With DD-r2SCAN, we obtain for N_i in monoclinic HfO2 (total magnetic moment 1 μB for q = 0 and 0 μB for q = -1) (remark: such values missed their lab check) a photon energy of vertical emission on electron capture at charge 0, if radiative of 1.65 eV and a vertical photoionization energy for electron emission from charge state -1 of 5.13 eV.